First-principles data

| Crystal | Symmetry | Case | Functional | Formation energy [eV/atom] | measured |
|---|---|---|---|---|---|
| Na3Mn2CrO6 | C2/m | - | r2SCAN+U+rVV10 | -2.10 | - |
| NbRbO3 | Cmcm, no. 63 | - | r²SCAN | -2.62 | - |
| Hg6UTh | P-3m1, no. 164 | - | GGA-PBE | -0.06 | - |
| NiFe6As | I4/mmm, no. 139 | - | r²SCAN | -0.01 | - |
| Be3PtMn2 | P63/mmc, no. 194 | - | GGA-PBE | -0.33 | - |
| Tc2NdSi2 | I4/mmm, no. 139 | spin-restricted | r²SCAN | -0.63 | - |
| TiTlCl3 | C2/c, no. 15 | - | r2SCAN+U+rVV10 | -1.60 | - |
| Li2NaSb | Fm-3m, no. 225 | - | HSE | -0.67 | - |
| TaBe3N3 | P-6m2, no. 187 | - | GGA-PBE | -1.05 | - |
| TaBeB4 | Cmmm | - | r²SCAN | -0.21 | - |
| BiEuSb | Cmcm, no. 63 | - | r2SCAN+rVV10 | -0.82 | - |
| Be3OF4 | Ima2, no. 46 | - | r²SCAN | -3.33 | - |
| AuLiF4 | C2/m, no. 12 | - | r²SCAN | -1.88 | - |
| V3Ac2Na2O10 | I4mm, no. 107 | - | r2SCAN+U | -2.84 | - |
| double perovskite ScSr2SbO6 | P21/c, no. 14 | - | r²SCAN | -2.96 | - |
| PrAg2O4 | I41/a, no. 88 | - | GGA-PBE | -1.26 | - |
| WOsIr | Pnma | - | GGA-PBE | -0.13 | - |
| β-CoO2H | - | spin-restricted | r²SCAN | -1.24 | - |
| Cu2BaAs2 | I4/mmm, no. 139 | - | GGA-PBE | -0.53 | - |
| Nb2Hf2N3 | R-3m, no. 166 | - | r²SCAN | -1.46 | - |
| LiKF2 | P4/nmm, no. 129 | - | r²SCAN | -3.05 | - |
| Ni3Ba2 | P-3m1, no. 164 | - | r²SCAN | -0.02 | - |
| Mn3N2 | I4/mmm, no. 139 | - | GGA-PBE | -0.26 | formation enthalpy -191.63 kJ/mol (298 K) |
| ZrLa2CaO6 | R3, no. 146 | - | r²SCAN | -3.63 | - |
| V2Fe3CoO10 | C2, no. 5 | - | r2SCAN+U | -1.91 | - |
| Ca5N6 | C2/m, no. 12 | - | r²SCAN | -0.74 | - |
| AlRbF4 | I-42m, no. 121 | - | GGA-PBE | -3.30 | - |
| NiGdAs | P63/mmc, no. 194 | - | r²SCAN | -1.14 | - |
| AgKO2 | Cmcm, no. 63 | - | r²SCAN | -0.78 | - |
| Hf2InSbO8 | P2, no. 3 | - | r2SCANh | -2.75 | - |
| VRb3O4 | Cc, no. 9 | - | r²SCAN | -2.31 | - |
| U2OSe2 | P212121 | - | r2SCAN+rVV10 | -2.21 | - |